DFT results

* YCrO4 [I41/amd], (110) surface, 7.5 Å film: PET-OMat-S (machine-learned potential) surface energy 0.64 J/m2
* (100)-oriented ordered AlP₀.₄As₀.₆ surface [C2], 8.8 Å thick: vdW-DF-cx (remark: doubtful: it includes the strain energy of another functional's geometry) surface energy 1.64 J/m2
* InGa4P5 [I-4m2], (100) surface, 7.8 Å film: r2SCAN surface energy 0.85 J/m2
* (001)-oriented HgNa₂F₄ surface [C2/m], 15.3 Å thick: LDA (remark: doubtful: it includes the strain energy of another functional's geometry) surface energy 0.41 J/m2
* (100)-oriented ordered Hf₀.₂₅Zr₀.₅Ti₀.₂₅O₂ surface [Imm2], 10.1 Å thick: LDA+U (remark: doubtful: it includes the strain energy of another functional's geometry) surface energy 1.34 J/m2
* (100)-oriented ordered Cd₀.₆Zn₀.₄S₀.₄Te₀.₆ surface [Imm2], 8.6 Å thick: HSE06 surface energy 0.25 J/m2
* ScAl5N6 [P31m], (10-10) surface, 4.8 Å film: HSE06 surface energy 2.40 J/m2
* (010)-oriented ordered Mg₀.₅Cd₀.₂₅Hg₀.₂₅Se surface [Cm], 4.3 Å thick: r2SCAN surface energy 0.34 J/m2
* FePt4Pd4 [I4/mmm], (110) surface, 17.4 Å film: HSE06 (remark: doubtful: it includes the strain energy of another functional's geometry) surface energy 1.66 J/m2
* (110)-oriented SnFeRuZr surface [F4̄3m], 8.9 Å thick: BEEF-vdW (remark: doubtful: it includes the strain energy of another functional's geometry) surface energy 1.84 J/m2
* (010)-oriented Rh₅V surface [Cmmm], 11.2 Å thick: LDA (VWN) (remark: doubtful: it includes the strain energy of another functional's geometry) surface energy 2.70 J/m2
* (112̄0)-oriented InBSb₂ surface [P3m1], 4.0 Å thick: r2SCAN surface energy 0.20 J/m2